{"compound": "intermetallic Mg5GaSn", "space_group": "P4/mmm, no. 123", "system": "Si dopant on a Ga site, 1 of 8 replaced", "method": "DFT (r2SCAN)", "energy of substitution [eV]": 0.33}